First-principles data

With harmonic transition-state theory on r²SCAN+rVV10//rev-vdW-DF2, we obtain for the reaction Ru(cymene)(chd)* + O* → Ru(cyclo[CH2CHCHCHCHCH])(cymene)* + OH* on Ru(10-11) (chd: 1,3-cyclohexadiene, cymene: p-cymene) (remark: the same calculation in rev-vdW-DF2 missed its lab check on barriers) a base-10 logarithm of the per-site forward rate constant in s⁻¹ at 200 °C and unit coverages of -6.4, a base-10 logarithm of the per-site forward rate constant in s⁻¹ at 300 °C and unit coverages of -3.0, a base-10 logarithm of the per-site forward rate constant in s⁻¹ at 400 °C and unit coverages of -0.6 and a common logarithm of the rate constant of the back reaction in s⁻¹ per site, at 300 °C and unit coverages of -32.1.
With harmonic transition-state theory on r²SCAN+rVV10//rev-vdW-DF2, we obtain for the dissociation of Mo(acac)2* into Mo(acac)* and acac* on the Mo(321) surface (acac: acetylacetonate) (remark: the same calculation in rev-vdW-DF2 missed its lab check on barriers; an earlier saddle may be higher) a log10(k1/s⁻¹), forward step, T = 200 °C of 10.4, a log10(k1/s⁻¹), forward step, T = 300 °C of 11.2, a log10(k1/s⁻¹), forward step, T = 400 °C of 11.7 and a common logarithm of the rate constant of the back reaction in s⁻¹ per site, at 300 °C and unit coverages of 2.4.